crystal  system  method  remark  log10 of the equilibrium fractional coverage by the intact molecule, ignoring reactions (250 °C)
methylated a-SiO2 representing SiOCH, with surface densities of 2.8 nm⁻² for Si-CH3 and 1.4 nm⁻² for OH  bis(acetylacetonato)dicarbonylruthenium adsorbed on a full inhibitor layer of (dimethylamino)trimethylsilane (bound by SiMe3(NMe2) + H* → SiC3H9* + C2H7N; 0.7 per nm²), 1.45 nm² periodic slab, gas held at 10 Pa  transition-state theory on rev-vdW-DF2//r2SCAN+rVV10  not checked against measurements; one patch of a glass that a learned potential made; the slab may have a lower form; with estimated vibrations  -7.0